DFT results

BEEF-vdW + harmonic transition-state theory on rescaled rev-vdW-DF2 geometries and vibrations predicts that inward diffusion of H at the Al-terminated NiAl(100) surface (1.5 H atoms/nm², from its most stable site on the surface to that up to 2.15 Å deep, no tunneling) (remark: not checked against measurements) has a log₁₀(k/s⁻¹) at 200 °C of -3.6, a log₁₀(k/s⁻¹) at 300 °C of -0.8 and a log₁₀(k/s⁻¹) at 400 °C of 1.3.

r²SCAN+rVV10 + harmonic transition-state theory on rescaled rev-vdW-DF2 geometries and vibrations predicts that H diffusion toward the bulk at the Ti(0001) surface (from the most stable adsorbed state of H to its most stable absorbed state at depth ≤ 2.15 Å, at 1.9 atoms/nm², tunneling ignored) (remark: the same calculation in rev-vdW-DF2 missed its lab check; magnetic, but relaxed without spin) has a log₁₀(k/s⁻¹) at 200 °C of 2.1, a log₁₀(k/s⁻¹) at 300 °C of 4.1 and a log₁₀(k/s⁻¹) at 400 °C of 5.4.

transition-state theory on r²SCAN+rVV10 predicts that the reaction Si-O + H2 → Si-H + H-O of one molecule with one Si-O bond in borosilicate glass (BSG) with 4 B atoms per 15 Si atoms (Si30B8O72 cell) (attack on Si bonded to 4 O, cleaving one typical 1.63 Å bond to O that bridges 2 Si at 126°) (remark: not checked against measurements; the glass is a bond-switching model; may be several orders of magnitude too high; no tunnelling or back reaction) has a log₁₀ of the elementary-step rate constant in s⁻¹ once the molecule has reached the bond, at 25 °C of -34.8 and a log10 of the reaction rate per bond in s⁻¹ at 25 °C, in equilibrium with the gas at 1 bar of -38.9.

transition-state theory on r²SCAN+rVV10 gives the reaction Ge-Ge + CH3OH → Ge-OCH3 + H-Ge of one molecule with one Ge-Ge bond in amorphous GeSe (at one 2.47 Å bond picked as typical, with the attacked Ge bonded to 2 Se and 2 Ge, and the leaving Ge to 2 Se and 2 Ge at angles of 91°, 102° and 151° to the bond) (remark: not checked against measurements; a learned potential made the glass; may be several orders of magnitude too high; no tunnelling or back reaction) a log₁₀ of the elementary-step rate constant in s⁻¹ once the molecule has reached the bond, at 25 °C of -31.4 and a log10 of the reaction rate per bond in s⁻¹ at 25 °C, in equilibrium with the gas at 1 bar of -31.4.